Relaxed structures from a DFT study of these cases:
- the reaction GaCl3(PEt3)* + PEt3(g) → GaCl3(PEt3)2* at a top Ga atom (originally bonded to 3 O) on bare β-Ga2O3(010)
- the reaction GaCl3(PEt3)2* + 3 H* (on O) → Ga vacancy holding 3 H + GaCl3(PEt3)2(g) at a top Ga atom (originally bonded to 3 O) on bare β-Ga2O3(010)
- the reaction Ga* + 3 HCl(g) + 2 PEt3(g) → Ga vacancy holding 3 H + GaCl3(PEt3)2(g) at a top Ga atom (originally bonded to 3 O) on bare β-Ga2O3(010)
- the etch reaction 1/2 Ga2O3(s) + 3 HCl(g) + 2 PEt3(g) → GaCl3(PEt3)2(g) + 1.5 H2O(g) of bulk Ga2O3 (C2/m)
- a top Ga atom (originally bonded to 3 O) carrying 3 Cl and 1 PEt3 (the surface has 3 H on its O atoms) on bare β-Ga2O3(010)
- a top Ga atom (originally bonded to 3 O) carrying 3 Cl and 2 PEt3 (the surface has 3 H on its O atoms) on bare β-Ga2O3(010)

They can include metastable forms and reference structures, such as a clean host or a free molecule. Learned potentials proposed many of the starting structures, and made any amorphous part.

A slab (C12Cl3Ga48H33O72P2), relaxed in r2SCAN+rVV10 with the first 40 atoms held:
170
Lattice="11.595 0 0 -2.9132 11.8541 0 0 0 27.5" pbc="T T F"
O 1.456 0.069 6.014
O 7.253 0.069 6.014
O 1.499 3.641 6.036
O 7.296 3.641 6.036
O 4.134 3.983 6
O 9.931 3.983 6
O -1.263 7.878 6
O 4.535 7.878 6
O 1.372 8.219 6.035
O 7.17 8.219 6.035
O 1.416 11.791 6.014
O 7.213 11.791 6.014
Ga 1.415 1.8 6.404
Ga 7.213 1.8 6.404
Ga -0.049 4.481 6.366
Ga 5.748 4.481 6.366
Ga 2.92 7.38 6.366
Ga 8.718 7.38 6.366
Ga 1.456 10.06 6.404
Ga 7.253 10.06 6.404
Ga 4.34 0.983 7.488
Ga 10.137 0.983 7.488
Ga 3.006 4.064 7.471
Ga 8.803 4.064 7.471
Ga -0.135 7.796 7.471
Ga 5.663 7.796 7.471
Ga -1.469 10.877 7.488
Ga 4.329 10.877 7.488
O 0.099 5.854 7.574
O 5.896 5.854 7.574
O 2.772 6.006 7.574
O 8.57 6.006 7.574
O 0.068 2.008 7.723
O 5.866 2.008 7.723
O 2.818 2.07 7.684
O 8.616 2.07 7.684
O 0.053 9.79 7.684
O 5.85 9.79 7.684
O 2.803 9.852 7.722
O 8.6 9.852 7.722
O 4.202 4.082 9.033
O 9.999 4.088 9.027
O -1.348 7.784 9.031
O 4.287 0.023 9.122
O 10.12 0.011 9.128
O 1.579 3.875 9.096
O 7.36 3.874 9.126
O 4.49 7.792 9.07
O 1.291 7.989 9.102
O -1.419 11.826 9.12
O 4.353 11.821 9.118
Ga 1.34 1.878 9.219
Ga 0.027 4.901 9.167
Ga 5.818 4.925 9.171
Ga 8.637 6.919 9.201
Ga 2.861 6.971 9.177
O 7.126 7.999 9.18
Ga 1.535 9.976 9.188
Ga 7.152 1.871 9.271
Ga 7.343 9.969 9.318
Ga 8.83 3.974 10.505
Ga 3.004 4.059 10.498
Ga -0.169 7.803 10.479
O 2.789 2.076 10.633
O 8.636 2.058 10.582
Ga 5.658 7.885 10.586
O 0.069 9.775 10.628
O 5.859 9.781 10.635
Ga 4.329 1.012 10.68
Ga 10.143 1 10.678
O 0.158 1.879 10.729
O 0.083 5.933 10.657
O 8.627 5.896 10.715
O 2.898 5.973 10.688
O 5.887 5.977 10.664
O 2.721 9.937 10.711
Ga 4.331 10.803 10.653
Ga -1.471 10.886 10.701
O 5.944 1.857 10.755
O 8.523 10.03 10.856
O 1.542 3.945 12.026
O 4.273 3.981 11.968
O 10.084 3.966 12.027
O -1.319 7.827 12.045
O 7.286 3.77 12.105
Ga 5.818 4.893 12.149
O 1.511 7.976 12.107
Ga 1.383 9.963 12.072
O 1.634 0.05 12.231
Ga 1.42 1.947 12.191
O 4.562 7.898 12.235
O 1.424 11.841 12.243
O 4.451 11.825 12.236
O 10.019 0.042 12.336
Ga 0.015 4.979 12.26
Ga 3.007 6.891 12.306
Ga 8.736 6.859 12.309
O 7.316 8.057 12.345
Ga 6.851 1.85 12.471
H 5.392 11.698 12.491
Ga 7.724 9.991 12.666
Ga 8.752 3.99 13.312
Ga 2.988 4.128 13.325
Ga 0.054 7.734 13.324
O 2.718 2.365 13.645
O 6.05 5.934 13.643
Ga 5.839 7.89 13.609
O 0.276 9.548 13.588
O 0.064 2.126 13.658
O 8.555 2.221 13.728
Ga 10.057 1.177 13.786
O 5.655 1.919 13.839
O 8.581 5.726 13.773
O 3.045 5.842 13.784
O 0.038 6.001 13.759
Ga 4.078 1.062 13.855
H 7.014 5.808 13.913
Ga -0.993 10.932 13.862
O 8.99 10.163 13.976
O 6.284 9.68 14.057
H 3.349 9.868 14.422
H 0.606 2.064 14.458
O 3.027 0.038 14.924
H -2.006 8.363 15.096
H 6.972 0.763 15.441
H 2.874 7.641 15.353
H 1.29 8.427 15.375
C 2.894 9.85 15.422
H 2.08 10.586 15.414
H 8.408 7.177 15.573
Cl 10.141 0.434 15.826
C 2.309 8.476 15.762
H -0.941 6.23 15.875
Cl 5.484 7.522 15.892
C 9.209 7.81 15.962
Ga 6.376 9.89 15.977
H -2.026 11.07 16.383
C 6.86 0.477 16.491
H 4.664 0.513 16.595
C -1.328 6.926 16.622
P 4.149 10.523 16.591
H 5.461 2.069 16.794
H 2.223 8.318 16.837
H -0.065 9.629 16.848
H 7.703 0.894 17.044
C 5.535 1.007 17.034
H -0.489 7.497 17.016
P 8.405 9.086 16.995
C -2.028 10.463 17.288
H 9.851 6.341 17.442
C -0.595 10.107 17.672
H 7.71 6.273 17.914
H -0.061 11.032 17.896
H 5.472 0.903 18.118
H 2.421 10.104 18.142
H -2.52 11.062 18.06
H 3.815 7.898 18.216
C 3.512 10.071 18.247
H 6.335 7.192 18.497
C 8.209 8.284 18.625
H -0.54 9.462 18.551
Cl 6.491 11.119 18.633
C 7.391 6.997 18.664
C 3.979 8.759 18.863
H 3.816 10.895 18.892
H 9.237 8.088 18.95
H 5.041 8.835 19.091
H 7.789 9.046 19.282
H 7.496 6.531 19.645
H 3.445 8.588 19.8

A molecule (C12Cl3GaH30P2), relaxed in r2SCAN+rVV10:
48
C12Cl3GaH30P2
Ga -0.014 0.128 0.025
Cl 0.576 -0.534 -2.092
Cl -2.12 0.879 0.284
Cl 1.299 0.102 1.906
P 0.921 2.354 -0.426
C 0.577 3.066 -2.077
C -0.849 2.862 -2.585
C 2.748 2.375 -0.304
C 3.469 1.267 -1.061
C 0.47 3.624 0.818
C -0.882 4.304 0.635
H 0.844 4.128 -2.04
H 1.283 2.58 -2.755
H -1.59 3.296 -1.917
H -1.071 1.8 -2.68
H -0.963 3.324 -3.568
H 3.073 3.364 -0.644
H 2.969 2.308 0.764
H 4.549 1.393 -0.967
H 3.219 1.264 -2.122
H 3.205 0.289 -0.66
H 1.275 4.367 0.81
H 0.521 3.111 1.782
H -1.058 5.001 1.457
H -1.694 3.578 0.625
H -0.918 4.876 -0.293
P -0.665 -2.198 0.447
C -0.946 -2.627 2.2
C -2.018 -1.776 2.873
C -2.204 -2.601 -0.45
C -2.729 -4.022 -0.277
C 0.558 -3.426 -0.134
C 1.982 -3.148 0.339
H 0.016 -2.483 2.697
H -1.188 -3.693 2.256
H -2.135 -2.074 3.916
H -1.75 -0.72 2.847
H -2.987 -1.883 2.383
H -2.942 -1.861 -0.134
H -1.988 -2.38 -1.5
H -2.009 -4.768 -0.618
H -3.642 -4.159 -0.858
H -2.97 -4.238 0.765
H 0.224 -4.415 0.194
H 0.511 -3.404 -1.225
H 2.336 -2.191 -0.044
H 2.053 -3.114 1.426
H 2.655 -3.928 -0.02

A molecule (C12Cl3GaH30P2), relaxed in r2SCAN+rVV10:
48
C12Cl3GaH30P2
Ga 0.049 -0.013 -0.089
Cl -1.396 -1.768 -0.347
Cl -0.629 2.126 0.261
Cl 2.275 -0.386 -0.166
P -0.192 0.303 -2.53
C 0.721 1.712 -3.262
C 2.227 1.502 -3.387
C -1.927 0.592 -3.056
C -2.534 1.946 -2.71
C 0.209 -1.171 -3.551
C 1.396 -2.018 -3.108
H 0.274 1.917 -4.242
H 0.505 2.57 -2.621
H 2.7 2.409 -3.766
H 2.46 0.693 -4.082
H 2.675 1.259 -2.424
H -2.506 -0.22 -2.608
H -1.936 0.433 -4.14
H -2.583 2.097 -1.634
H -3.544 2.009 -3.116
H -1.955 2.768 -3.134
H 0.332 -0.816 -4.581
H -0.702 -1.776 -3.531
H 2.32 -1.445 -3.063
H 1.537 -2.846 -3.805
H 1.223 -2.432 -2.116
P 0.109 -0.395 2.348
C 0.185 -2.177 2.743
C 0.222 -2.54 4.224
C 1.569 0.323 3.183
C 1.799 1.803 2.892
C -1.318 0.285 3.264
C -2.661 -0.276 2.808
H -0.67 -2.635 2.241
H 1.071 -2.55 2.22
H -0.669 -2.188 4.746
H 0.264 -3.624 4.344
H 1.095 -2.121 4.726
H 1.453 0.152 4.258
H 2.425 -0.266 2.844
H 2.669 2.159 3.446
H 0.943 2.413 3.182
H 1.978 1.968 1.831
H -1.155 0.112 4.333
H -1.286 1.365 3.1
H -2.716 -1.357 2.945
H -3.473 0.176 3.379
H -2.832 -0.071 1.751
